Calculated properties

Compound & Symmetry & Functional & Remark & Computed bandgap energy [eV] \\
\hline
Ru₂TbP₂ & I4/mmm & r2SCAN meta-GGA & 4f levels left out & 0.00 \\
Y4Te3S4 & C2/m & HSE06 hybrid DFT & - & 1.63 \\
Hf9Pb4C6 & P-3m1 & r²SCAN+rVV10 & - & 0.00 \\
monoclinic Hg$_{2}$PCl$_{2}$ & C2/m & r²SCAN+rVV10 & - & 1.93 \\
tetragonal Sc$_{2}$PoO$_{2}$ & I4/mmm & HSE06 hybrid DFT & - & 0.14 \\
orthorhombic CeTh$_{2}$O$_{6}$ & Immm & r²SCAN+rVV10 & - & 2.20 \\
tetragonal Pd$_{2}$CuAg$_{5}$ & P4/mmm & HSE06 hybrid DFT & - & 0.00 \\
triclinic Ca$_{3}$SiO$_{4}$I$_{2}$ & P-1 & r2SCAN meta-GGA & - & 3.38 \\